Crystal, Space group, Case, Functional, Remark, Result
V₂MnO₇, P2₁/m, -, r2SCAN+U, the magnetic order is undecided, net magnetic moment μ 0.30 μB/atom
Nd3Au3Sb4, I-43d, -, r2SCAN+rVV10, 4f moments left out, net magnetic moment μ 0.00 μB/atom
Cr₂ZrH₂, I-4, nonmagnetic calculation, DFT (PBE), -, bulk elastic modulus 179 GPa
InMgSc, P3m1, "(0001) surface, alternate slab termination", DFT (r2SCAN), -, surface energy σ 0.99 J/m^2